crystal; functional; work function [eV]; ordering energy [meV]; film's stress [N/m]; work of separation [J/m²]
NiO/MgO/Ag(100) under 0.5% compressive strain; our DFT code (PBE); 4.32; 123; 1.20; 0.395
Pd(100)/MgO/NiO/MgO stack under 1.2% compressive strain; VASP (PBE+U); 3.51; 79.3; -25.6; 0.670